Mg3 O8 Zn5 [Cm, #8], Ag-for-Zn substitution (site 4 of 4), 1 in every 10 substituted | PBE | total magnetic moment per cell 1 μ_B | largest single-site spin moment (m_max) 0.268 μ_B
tungsten (W) [Im-3m, #229], (111) surface plane, 4.6 Å thin film | RPBE (remark: doubtful) | density of states N(E) averaged over approximately EF ± 0.2 eV 0.601 states/eV per atom